DFT results

With r2SCAN meta-GGA, we obtain for Hg on Zn's site in wurtzite ZnO (P63mc) (charge 0) (remark: such values missed their lab check, which had only other elements) an initial-state Zn 2p binding-energy shift from the perfect crystal (mean over 10 atoms 3.3 Å from the defect's centre) of -0.01 eV and an initial-state Zn 2p binding-energy shift from the perfect crystal (one atom 5.2 Å from the defect's centre) of 0.06 eV.
With r2SCAN meta-GGA, we obtain for a Hf substitutional on In neighboring interstitial O (Hf_In–O_i) in monoclinic InGaZnO4 (P2/m) (q = -1 defect at the O position 1.98 Å from 1 Zn and 2.15–2.17 Å from 3 In and the In position 2.15–2.21 Å from 6 O, row-type Ga/Zn arrangement) (remark: such values missed their lab check, which had only other elements) an initial-state Zn 2p binding-energy shift from the perfect crystal (one atom 2.0 Å from the defect's centre) of -0.63 eV, an initial-state In 3d binding-energy shift from the perfect crystal (mean over 2 atoms 2.6 Å from the defect's centre) of -0.25 eV and an initial-state Zn 2p binding-energy shift from the perfect crystal (mean over 2 atoms 3.8 Å from the defect's centre) of -0.30 eV.